Task: estimate the r²SCAN shifted to the HSE06 gap result for Cs2PdHg2H4 in I4/mmm.
Answer: optical absorption edge at 10 μm⁻¹ (direct transitions only) 0.87 eV and η$_{max}$ of an ideal 0.5 μm thick solar cell (direct transitions only) 24.7 %

Task: estimate the DFT (r2SCAN) result for ZrNi5Zn7 in Imm2.
Answer: worst-axis resistivity scaling figure of merit ρ$_{0}$ × λ 21.4 ×10⁻¹⁶ Ω m²

Task: estimate the DFT (r2SCAN) result for Ca$_{3}$Ag$_{4}$Au$_{4}$ in Immm.
Answer: ΔH$_{f}$ -0.47 eV per atom

Q: What does DFT (r2SCAN) give for AcAg$_{4}$Cd$_{2}$ in I4/mmm?
A: The 4d-projected electron count per Cd site in the occupied bands is 10 and the occupied Cd 4d band center relative to the Fermi level is -9.23 eV.